Calculated properties

chalcopyrite magnesium germanium diphosphide; HSE06; lattice thermal conductivity along the a axis at room temperature from the Boltzmann transport equation with HSE06: 23.21 W/m·K; lattice thermal conductivity along the b axis at room temperature from the Boltzmann transport equation with HSE06: 23.21 W/m·K; lattice thermal conductivity along the c axis at room temperature (BTE, HSE06): 26.38 W/m·K; HSE06 BTE mean free path Λ_50 at 50% thermal conductivity accumulation at room temperature: 208.5 nm; mean phonon thermal conductivity κ_ph at room temperature for isotopically pure material (Boltzmann transport, HSE06): 25.61 W/m·K; Γ_4ph/Γ_total of heat-carrying modes (300 K, BTE, HSE06): 6.3 %
tetragonal Mn2TbGe2 (space group I4/mmm); Meep, on r²SCAN; WGP extinction ratio at 365 nm: 33.6 dB; wire-grid polarizer transmittance at 365 nm: 64 %
orthorhombic Rh6Mg5Ge (space group Immm); r2SCAN; phonon-limited resistivity at room temperature along the most conductive direction (r2SCAN, with any spin-orbit correction): 6.30 micro-ohm cm
hexagonal InY2N (space group P63/mmc); r²SCAN, from the Fermi surface; average unscreened plasma frequency: 4.02 eV
orthorhombic AlY2Ge2Si (space group Pnma), (100) surface; r2SCAN; surface energy γ: 0.84 J m⁻²
monoclinic MnLa3LiO7 (space group P21/m); r2SCAN; volume: 12.4 Å³ per atom
Pd5Te7 (space group C2/m); r2SCAN; enthalpy of formation: -0.25 eV per atom
Pd4Au3Ga (space group I4/mmm); r²SCAN, with independent particles; film extinction coefficient at 365 nm: 2.41; n_film(365 nm): 1.72